Calculated properties

S8 Si1 Sn3 (C2) by HSE06 (remark: doubtful: it includes the strain energy of another functional's geometry) -> E_mix (ref. SnS2 and SiS2, both I-42d) -4.151 meV/atom
Ge2Sb2Te5 (Cm), (010) surface, 6.1 Å film by WC -> E_vac − E_VBM 4.5 eV
ilmenite cadmium metatitanate (R-3), (10-11) surface plane, 8.7 Å thin film by PBEsol -> electron affinity (EA) 3.5 eV
rock-salt CsCl (Fm-3m), Ba substituting for Cs, 1 in 16 by LDA -> theoretical largest energy gap near the Fermi level 4.595 eV, theoretical HOMO-LUMO energy gap ΔE_HL 0.000 eV; vs measured: undoped CsCl (CsCl type, Pm-3m): band gap = 8.3 eV (mostly low-temperature values)